Calculated properties

Pd₆BAs₂ (P2₁/c) | DFT (r2SCAN) | quadrupole coupling size (As): 23.2 MHz | highest NQR line (As): 12.5 MHz
ordered Cs₂K₀.₅Li₀.₅FeF₆ (R3̄m) | r2SCAN+U | quadrupole coupling size (Li): 0.092 MHz | highest NQR line (Li): 0.046 MHz | field gradient Vzz (Fe): -0.70 ×10²¹ V/m² | field gradient's asymmetry (Fe): 0.00
Zn₆Mg₂Ba (Immm) | DFT (r2SCAN) | quadrupole coupling size (Mg): 3.28 MHz | highest NQR line (Mg): 0.881 MHz
LuLaCs₂S₄ (P3̄m1) | r2SCAN+rVV10 | quadrupole coupling size (La): 11.4 MHz | highest NQR line (La): 2.44 MHz | field gradient Vzz (Lu): 9.06 ×10²¹ V/m² | field gradient's asymmetry (Lu): 0.00 | quadrupole coupling size (Lu): 764 MHz | highest NQR line (Lu): 164 MHz
C₅H₆BrNO₄S (P2₁/c) | r2SCAN+rVV10 | quadrupole coupling size (S): 2.26 MHz | highest NQR line (S): 1.16 MHz | field gradient Vzz (Br): 80.0 ×10²¹ V/m² | field gradient's asymmetry (Br): 0.07 | quadrupole coupling size (Br): 597 MHz | highest NQR line (Br): 299 MHz
Sn₂ZnMgBa (I4̄m2) | DFT (r2SCAN) | quadrupole coupling size (Mg): 3.37 MHz | highest NQR line (Mg): 1.01 MHz | field gradient Vzz (Zn): -1.19 ×10²¹ V/m² | field gradient's asymmetry (Zn): 0.00 | quadrupole coupling size (Zn): 3.52 MHz | highest NQR line (Zn): 1.06 MHz
BiSr (P6₃/mmc) | r2SCAN+rVV10 | quadrupole coupling size (Bi): 1096 MHz | highest NQR line (Bi): 183 MHz
Bi2MnTe4 (R-3m) | r2SCAN+rVV10 | quadrupole coupling size (Mn): 3.09 MHz | highest NQR line (Mn): 0.926 MHz
CuHfB (Cmcm) | DFT (r2SCAN) | quadrupole coupling size (Cu): 7.36 MHz | highest NQR line (Cu): 4.11 MHz | field gradient Vzz (B): 0.34 ×10²¹ V/m² | field gradient's asymmetry (B): 0.40 | quadrupole coupling size (B): 0.332 MHz | highest NQR line (B): 0.170 MHz
Ga₆Zr₂Sc (P6/mmm) | DFT (r2SCAN) | quadrupole coupling size (Zr): 7.32 MHz | highest NQR line (Zr): 2.19 MHz | field gradient Vzz (Ga): 0.59 ×10²¹ V/m² | field gradient's asymmetry (Ga): 0.22 | quadrupole coupling size (Ga): 2.46 MHz | highest NQR line (Ga): 1.24 MHz
CuSc₂Ge (P2₁/m) | DFT (r2SCAN) | quadrupole coupling size (Ge): 11.7 MHz | highest NQR line (Ge): 1.94 MHz
NbNaKCl₆ (P3̄1c) | r2SCAN+rVV10 | quadrupole coupling size (Na): 0.678 MHz | highest NQR line (Na): 0.342 MHz | field gradient Vzz (Nb): 14.2 ×10²¹ V/m² | field gradient's asymmetry (Nb): 0.04 | quadrupole coupling size (Nb): 110 MHz | highest NQR line (Nb): 18.4 MHz
GaIn₂Y₆ (P6̄2m) | DFT (r2SCAN) | quadrupole coupling size (Ga): 23.3 MHz | highest NQR line (Ga): 11.6 MHz
Ga₄Zn₂Ta (I4/mmm) | DFT (r2SCAN) | quadrupole coupling size (Zn): 15.6 MHz | highest NQR line (Zn): 4.46 MHz | field gradient Vzz (Ga): -9.00 ×10²¹ V/m² | field gradient's asymmetry (Ga): 0.34 | quadrupole coupling size (Ga): 37.2 MHz | highest NQR line (Ga): 19.0 MHz
InZn₂Mg₄ (R3̄m) | DFT (r2SCAN) | quadrupole coupling size (In): 29.2 MHz | highest NQR line (In): 4.86 MHz
Mo₂CrTe₆ (C2/m) | r2SCAN+rVV10 | quadrupole coupling size (Mo): 4.51 MHz | highest NQR line (Mo): 1.29 MHz
Mo₃Hf₃AsP₂ (P6̄2m) | DFT (r2SCAN) | quadrupole coupling size (Mo): 2.35 MHz | highest NQR line (Mo): 0.664 MHz | field gradient Vzz (As): -2.79 ×10²¹ V/m² | field gradient's asymmetry (As): 0.00 | quadrupole coupling size (As): 21.0 MHz | highest NQR line (As): 10.5 MHz
BiCa₃N (P6₃/mmc) | r2SCAN+rVV10 | quadrupole coupling size (Bi): 229 MHz | highest NQR line (Bi): 38.2 MHz | field gradient Vzz (N): -2.41 ×10²¹ V/m² | field gradient's asymmetry (N): 0.00 | quadrupole coupling size (N): 1.19 MHz | highest NQR line (N): 0.892 MHz
NbOF3 (Aem2) | r2SCAN+rVV10 | quadrupole coupling size (O): 1.47 MHz | highest NQR line (O): 0.403 MHz
GaHg₂CuTe₄ (I4̄2m) | r2SCAN+rVV10 | quadrupole coupling size (Ga): 5.35 MHz | highest NQR line (Ga): 2.67 MHz | field gradient Vzz (Te): 18.6 ×10²¹ V/m² | field gradient's asymmetry (Te): 0.65
CaEu2AsBr3 (P4/mmm) | r2SCAN+rVV10 | quadrupole coupling size (Eu): 382 MHz | highest NQR line (Eu): 114 MHz | field gradient Vzz (As): 3.81 ×10²¹ V/m² | field gradient's asymmetry (As): 0.00 | quadrupole coupling size (As): 28.7 MHz | highest NQR line (As): 14.3 MHz
C₈H₇CoNO₅ (P1̄) | r2SCAN+rVV10 | quadrupole coupling size (Co): 94.7 MHz | highest NQR line (Co): 18.4 MHz
MnNiAsO₆ (P3̄1c) | r2SCAN+U | quadrupole coupling size (Mn): 12.0 MHz | highest NQR line (Mn): 3.59 MHz | field gradient Vzz (As): 1.99 ×10²¹ V/m² | field gradient's asymmetry (As): 0.00 | quadrupole coupling size (As): 15.0 MHz | highest NQR line (As): 7.48 MHz
KLiCeO3 (P21/m) | DFT (r2SCAN) | quadrupole coupling size (Li): 0.116 MHz | highest NQR line (Li): 0.060 MHz | field gradient Vzz (Ce): 27.1 ×10²¹ V/m² | field gradient's asymmetry (Ce): 0.02